Calculated properties

When a (110)-oriented surface of Au$_3$Ni (#123) (t$_{film}$ = 10.2 Å) is calculated with PBEsol, the surface energy σ is 1.4 J/m².
When the (010) surface of Ni2Si (Pmmn) (5.6 Å film) is calculated with rev-vdW-DF2 (remark: doubtful: it includes the strain energy of another functional's geometry), the surface energy σ is 2.1 J/m².
We ran PBEsol on a (010)-oriented surface of K$_2$O$_5$S$_2$ (#11) (t$_{film}$ = 12.3 Å) and found that its surface energy σ is 0.3 J/m².
We ran PET-OMat-S (machine-learned potential) on a (001)-oriented surface of MoW$_2$ (#63) (t$_{film}$ = 8.9 Å) and found that its surface energy σ is 3.1 J/m².
We ran r2SCAN on a (110)-oriented surface of CrO$_4$Sc (#141) (t$_{film}$ = 7.2 Å) and found that its surface energy σ is 0.8 J/m².
When a (100)-oriented surface of TaTi (#129) (t$_{film}$ = 4.9 Å) is calculated with SevenNet-l3i5 (machine-learned potential), the surface energy σ is 1.8 J/m².
We ran PBEsol on a (001)-oriented surface of CaGe$_6$Mn$_4$ (#121) (t$_{film}$ = 8.7 Å) and found that its surface energy σ is 1.5 J/m².
We ran PBEsol on the (100) surface of LaFeGe3 (I4mm) (8.6 Å film) and found that its surface energy σ is 1.3 J/m².